First-principles data

CoSi [Pmmn] / RPBE / magnetization M: 0.20 μB per atom
tetragonal Pb2BiVO6 [P4/mmm, no. 123] / rSCAN (remark: not the ground state) / magnetization M: 0.10 μB per atom
La2Ni5B2 [R-3m] / GGA-PBE / magnetization M: 0.00 μB per atom
tetragonal MoO2 [I41/amd, no. 141] / LDA (remark: doubtful: the run may have ended in a false, metastable or unconverged electronic or spin state) / magnetization M: 0.07 μB per atom
tetragonal Pb2FeNbO6 [P4/mmm, no. 123], (001) plane strained biaxially by +1.6% / HSEsol / magnetization M: 0.50 μB per atom
orthorhombic FePtNi2 [Pmmm, no. 47], (001) in-plane biaxial strain of +2.4%, no out-of-plane cell relaxation / AM05 / magnetization M: 1.10 μB per atom
Fe3C [Cmcm], at 6 GPa / GGA-PBEsol / magnetization M: 1.25 μB per atom; vs experiment: Fe3C (cementite, Pnma) at ambient pressure: saturation moment per atom = 1.2 μB (291 K, average per Fe atom at 18 C)
monoclinic Tl2Fe2O3 [P21/c, no. 14] / r²SCAN / magnetization M: 0.00 μB per atom